Computed values

MoN [F-43m] by MS2 => average DOS within approximately ±0.2 eV of the Fermi level 1.100 states/eV per atom, mean carrier speed at the Fermi energy 3.569 10⁵ m/s, energy difference ΔE with respect to the P63/mmc phase 462.5 meV/atom